When Li₃Sb₅O₁₃ (space group R3) is calculated with GGA-PBEsol, the total magnetic moment per atom is 0.00 μB/atom.
We ran r²SCAN on MnCrO3 (space group Pbcn) and found that its cell volume per atom is 9.9 Å3/atom.